Computed values

When Si on Al's site near the interface of amorphous Al2O3 on amorphous SiO2 (0.1 Å into the amorphous Al2O3 from interface 2, at a site bonded to 4 O) is calculated with TASK (remark: one site in one model; includes a wider rearrangement of the stack; not converged with the cell's size; the same calculation in HSE06 missed its lab check), the transition level above valence band of amorphous Al2O3 (+1/-1) is 4.01 eV.

We ran HISS on a Sb$_{B}$ center in zinc blende boron monoarsenide (spin magnetic moments of 0 and 1 μB in charge states +2 and +1, respectively) and found that its mass-weighted displacement ΔQ between the charge states (+2/+1) is 0.80 amu^½ Å and its largest displacement of an atom between the charge states (+2/+1) is 0.04 Å.

When an O atom (bonded to 1 Ga and 3 Zn at 1.85 to 2.07 Å) in amorphous oxide of Ga and Zn in the atomic ratio 1:2 (quenched structure 4, no defects) is calculated with r2SCAN with semicore states (remark: such values missed their lab check; a learned potential made the glass), the quadrupole coupling C_Q of ¹⁷O is 2.59 MHz.

When an O atom (neighbours Ga at 1.93 Å (which has 4 O), In at 2.04 Å (4 O), In at 2.22 Å (5 O), Zn at 2.23 Å (5 O); 2.28 Å from the defect) at an O vacancy holding one H (charge -1; as H on metal; the missing O was bonded to 1 In, 2 Ga and 1 Zn; nearest metals Ga at 1.8 Å, Ga at 2.2 Å, In at 2.5 Å, Ga at 3.0 Å and Zn at 3.2 Å) in a-InGaZnO (In:Ga:Zn = 3:2:1) is calculated with HSE06 ΔSCF on r2SCAN geometries (remark: not checked against measurements; a learned potential made the glass; it may ionize in a larger cell; metals trap two of the electrons, and in HSE06 such forms are almost never as stable as charge +1; includes a lasting rearrangement of the glass; without the cell's charged background, about 0.2 eV higher per unit of positive charge), the core-level O 1s binding-energy shift (relative to its element's mean in the defect-free film) is -0.50 eV.

We ran DD-PBE0 on HSE06 geometries on the (Ge$_{C}$–O$_{C}$) defect complex in cubic diamond (carbon) (charge -1, spin 1/2, about C1 symmetry, nucleus: O with 1 C at 1.31 Å and 1 Ge at 1.71 Å, part of the defect, 1.88 Å from the atom with the most spin) and found that its isotropic ¹⁷O hyperfine coupling a is -206 MHz, its axial ¹⁷O hyperfine coupling b (A∥ = a + 2b) is -12.4 MHz and its net spin on the atom (in its Voronoi cell) is 0.098 electrons.

We ran DD-r2SCAN on P on Si's site next to a vacancy of Si in 4H-SiC [P63mc] (in its lowest form at each charge) (remark: not checked against measurements) and found that its relaxation volume (charge -1, Fermi level at the valence band top) is 0.6 Å³, its relaxation volume (charge -1, Fermi level at the conduction band bottom) is 0.1 Å³, its slope of the formation energy with tensile biaxial strain in the (001) plane (charge -1, Fermi level at the valence band top) is 24 meV/%, its slope of the formation energy with tensile strain under uniaxial stress along [100] (charge -1, Fermi level at the valence band top, minimum over orientations) is 5 meV/% and its slope of the formation energy with tensile strain under uniaxial stress along [100] (charge -1, Fermi level at the valence band top, maximum over orientations) is 19 meV/%.

When an Au$_{Al}$ center in corundum (aluminum(III) oxide) (charge 0, spin 1, about C3 symmetry, nucleus: O with 4 Al at 1.83 to 2.00 Å, 4.21 Å from the atom with the most spin, mean of 3 alike) is calculated with r2SCAN on HSE06 geometries, the quadrupole coupling eQVzz/h of ¹⁷O is 2.05 MHz and the net spin on the atom (in its Voronoi cell) is 0.011 electrons.

When Mo(C$_{6}$H$_{6}$)(CO)$_{3}$* → Mo(cyclo[CCHCHCHCHCH])(CO)$_{3}$* + H* on Mo(110) with 9.1 CO per nm² already adsorbed (surface cell area 1.75 nm²) is calculated with harmonic transition-state theory on rev-vdW-DF2 (remark: this method missed its lab check on clean surfaces' barriers; the barrier may be too high, as the path starts above the reactants' lowest state; any barrier to entering the layer is left out; may be too fast, as any rise to the separated fragments isn't counted), the log10 of the reaction probability per collision from the gas (300 °C, if the layer doesn't block it) is 0.0.

When an adlayer of NH2 on Al-terminated D023-ZrAl3(110) (1.47 nm² cell) is calculated with RPBE//rev-vdW-DF2 (remark: not checked against measurements; the surface itself rearranges; at best metastable in rev-vdW-DF2; lies above a mixture of thinner and denser layers in rev-vdW-DF2; may be far too high, as forms that rebuild the surface were set aside), the mean formation energy per adsorbate (15.0 per nm², against NH3(g) and H2(g)) is 0.14 eV.

When a Cl$_{i}$ center in rhodium monosilicide (RhSi) [P2$_{1}$3] is calculated with r2SCAN + defect scattering theory (remark: not checked against measurements; only the initial slope, as a whole at.% may add far less; may not be converged with the cell's size; less reliable, as a host atom has left its site; another form may be the real one), the residual resistivity in the dilute limit is 632 μΩ cm per at.%.

We ran r2SCAN+rVV10 on the band of the scissor of SiH2 bonded to two Ge (one mode per cell) at the reacting site before the step SiH2* → SiH* + H* (bridging neighbouring atoms of two dimers in one row (Ge and Ge)) on otherwise adsorbate-free Si(001)(2×1) (cell area 2.4 nm²) (remark: not checked against measurements) and found that its infrared intensity (per cell, field normal to the surface) is 51 km/mol.

When a Zn$_{i}$ center in rhombohedral barium metatitanate [R3m] is calculated with r²SCAN, the distance from the Zn atom to its nearest neighbour, O (charge +2) is 1.96 Å and the distance from the Zn atom to its nearest neighbour, O (charge +1) is 1.96 Å.

We ran LAK on r2SCAN geometries on an O atom (bonded to 2 In and 1 Ga; 2.97 Å from the defect) (the higher in coupling of 2 such) at an O vacancy (charge +2; the missing O was bonded to 1 In and 2 Ga; nearest metals Ga at 1.7 Å, Ga at 1.8 Å, In at 2.1 Å, Ga at 2.9 Å and Ga at 3.2 Å) in amorphous oxide of In and Ga in the atomic ratio 1:1 (remark: such values missed their lab check; a learned potential made the glass; includes a lasting rearrangement of the glass) and found that its quadrupole coupling C_Q of ¹⁷O is 5.60 MHz.

We ran r2SCAN+rVV10 on rev-vdW-DF2 geometries on an ordered monolayer of the carboxylic acid C19H38O2 (R-COOH → RCOO* + ½ H2, R = octadecyl) on bare θ-TaN(0001), ending in Ta (3.84 molecules per nm², 2 per cell) (remark: not checked against measurements; the uncoated surface has a lower, rebuilt form; a carboxylate has bent over, and binds through its carbon too; a packing with broken molecules is lower, so the layer may not last) and found that its reaction energy per molecule (from the uncoated surface and the gas, negative if favourable) is -4.96 eV.

When a bilayer of PtSSe (Se-Pt-S from the bottom) on PtS2 in AbC BcA stacking (sites lettered from the bottom, anions in capitals, strained to a common lattice) is calculated with HSE06-D3(BJ) on r2SCAN+rVV10 geometries (remark: not checked against measurements), the electrostatic potential step (vacuum above minus below) is -688.5 mV.

When the homogeneous gas reaction Ta(CH$_{3}$)$_{3}$Cl$_{2}$ + GeH$_{2}$ → Ta(GeH$_{2}$CH$_{3}$)(CH$_{3}$)$_{2}$Cl$_{2}$ (bond insertion) is calculated with r2SCAN-D4//ωB97X-D3(BJ) (remark: the same calculation in ωB97M-V missed its lab check on activation energies; part of the path wasn't followed, so the barrier may be higher), the transition-state enthalpy at 298 K (relative to the separated reactants, singlet path) is -16.5 kJ/mol.

We ran r2SCAN+rVV10//rev-vdW-DF2 on the surface step SiCl$_{3}$OC(CH$_{3}$)(CHC(CH$_{3}$)(O))* → SiCl$_{2}$OC(CH$_{3}$)(CHC(CH$_{3}$)(O))* + Cl* on the Co/Si-terminated CoSi$_{2}$(110) surface (remark: the same calculation in rev-vdW-DF2 missed its lab check; a lower, chelated state may have been missed; DFT didn't follow the whole path) and found that its activation barrier from the adsorbed reactant is 0.51 eV.

We ran r2SCAN+rVV10 on hydroxylated monoclinic ZrO$_{2}$(001) with a bridging OH coverage of 7.5 per nm², in which 0.9 OH per nm² have been replaced by Cl (1.07 nm² surface cell) (remark: from a provisional projection) and found that its mean ICOHP of the intact back bonds to O before the modification (surface Zr bonded to 1 Cl of the added atoms) is -4.35 eV and its mean ICOHP of the intact back bonds to O after the modification (surface Zr bonded to 1 Cl of the added atoms) is -4.46 eV.

When a B$_{O}$ center in α-beryllium monoxide (charge state -3) is calculated with r²SCAN, the distance from B to Be (the 5th nearest Be) is 1.78 Å, the stretching force constant between B and Be (the 5th nearest Be) is 7.8 eV/Å², the distance from B to Be (the 6th nearest Be) is 1.98 Å and the stretching force constant between B and Be (the 6th nearest Be) is 1.2 eV/Å².

When the reaction Ru(cymene)(tmm)* → Ru(tmm)* + cymene* on Ru(0001) precovered with 3.8 NH per nm² (1.59 nm² cell, cymene: p-cymene, tmm: trimethylenemethane) is calculated with harmonic transition-state theory on RPBE//rev-vdW-DF2 (remark: the path may rise further; only an estimate, as no saddle converged; may be too fast, as any rise to the separated fragments isn't counted; the reactant is unbound in this method, so this means little), the log10 of the forward rate constant in s⁻¹ (200 °C) is 5.2, the log10 of the forward rate constant in s⁻¹ (300 °C) is 6.7 and the log10 of the forward rate constant in s⁻¹ (400 °C) is 7.8.

We ran ωB97M-V/SMD//B3LYP-D4 on cleavage of the SiF$_{2}$-Si back bond (the Si-Si bond) by aqueous HF$_{2}$⁻ and NH$_{4}$⁺ on an edge of a ten-atom Si cluster capped with H, representing a Si(100) face (3 extra explicit H2O, [preassociated etchant] = 1 M, associative mechanism) (remark: this method missed its lab check) and found that its Gibbs energy of the reactant complex relative to the separated reactants (25 °C) is 23.1 kJ/mol, its Gibbs energy of the first transition state relative to the separated reactants (Si-F forms, 25 °C) is 24.4 kJ/mol, its Gibbs energy of the first intermediate relative to the separated reactants (adduct, 25 °C) is 3.8 kJ/mol, its Gibbs energy of the second intermediate relative to the separated reactants (with the bond broken and a new group on the center, 25 °C) is 33.6 kJ/mol, its Gibbs energy of the third transition state relative to the separated reactants (Si-O forms and H transfer, 25 °C) is 47.6 kJ/mol and its Gibbs energy of the product complex relative to the separated reactants (25 °C) is -121.8 kJ/mol.

We ran rev-vdW-DF2 on the SiH$_{2}$CH$_{3}$ adsorbate on the silicon-terminated (110) face of Mo$_{3}$Si already covered by 17.7 additional silicon atoms per square nanometer (surface cell area 1.35 nm²) (remark: the search may have missed a lower arrangement of the layer) and found that its shortest bond from adsorbate Si to surface Si is 2.37 Å, its C-H bond length within the adsorbate is 1.10 Å, its C-Si bond length within the adsorbate is 1.88 Å and its longest Si-H bond length within the adsorbate is 1.50 Å.

We ran HSE06 on r2SCAN geometries on an O atom (of a hydroxyl; neighbours Zn at 2.01 Å (which has 4 O), Zn at 2.06 Å (4 O), Zn at 2.10 Å (4 O); H at 0.968 Å; 0.97 Å from the defect) at interstitial H (charge +1; as a hydroxyl; nearest metals Zn at 2.6 Å, Zn at 2.6 Å, Zn at 2.7 Å, Zn at 3.1 Å and Ga at 3.4 Å) in amorphous oxide of Ga and Zn in the atomic ratio 1:5 (remark: such values missed their lab check; a learned potential made the glass; includes a lasting rearrangement of the glass) and found that its quadrupole coupling C_Q of ¹⁷O is -6.46 MHz and its field-gradient asymmetry η is 0.22.

When thermal-mode ALD of Ti$_{5}$Si$_{3}$, step 1 Ti(C$_{6}$H$_{6}$)$_{2}$, step 2 SiH$_{2}$I$_{2}$, on the Ti$_{5}$Si$_{3}$(0001) growth surface with both Si and Ti in the terminating layer (doses: 10 Pa for 2 s then 100 Pa for 10 s, with 5 s purges) is calculated with a mean-field microkinetic model on RPBE//rev-vdW-DF2 (worse than guessing on published processes) (remark: this model missed its lab check; growth from the precursor alone may be false; the model has no sink for the precursor's carbon, so any that stays limits growth; no growth of Ti5Si3; that may be false, as this functional puts deposition too far uphill), the net Si growth per cycle (100 °C) is 0.00 atoms/nm² and the net Ti growth per cycle (100 °C) is 0.00 atoms/nm².